First-principles data

* In6GaTe4Se3 [Cm]: PBEsol DOS within ~0.4 eV of EF 0.415 states/eV per atom
* Pt5S3Se5Te2 [#156], O_S (site 3 of 3), 1 of 9 replaced: SOGGA (remark: doubtful: it includes the strain energy of another functional's geometry) energy of substitution 0.67 eV
* GaAlPt6 [#121]: PBEsol DOS within ~0.4 eV of EF 0.521 states/eV per atom, alloy formation enthalpy from the I4/mcm parent compounds Pt3Al and Pt3Ga 1.892 meV atom⁻¹
* Ga2AgLiS4 [#82], neutral V_Ag, cell size N_atoms = 32: r2SCAN average outward displacement of the defect's nearest neighbors -0.142 angstrom, maximum host-atom displacement Δr_max 0.147 angstrom
* In2Ga2S3Se3 [C2]: PBEsol DOS within ~0.4 eV of EF 0.239 states/eV per atom
* Pt8Ba2As [#8], La_Ba, 1 of 6 replaced: r2SCAN lattice constant a 5.584 angstrom, unit-cell parameter b 18.18 angstrom, length of lattice vector c 4.273 angstrom, mean distance between the dopant and its 17 nearest neighbours 3.363 angstrom, ΔV_atom/V_atom -0.566 %
* Si2CGe (010) surface [#8], slab thickness = 8.3 Å: r2SCAN ionization energy 4.80 eV
* In4N3As (11-20) surface [#156], slab thickness = 3.7 Å: PBEsol E_surf 0.64 J m⁻²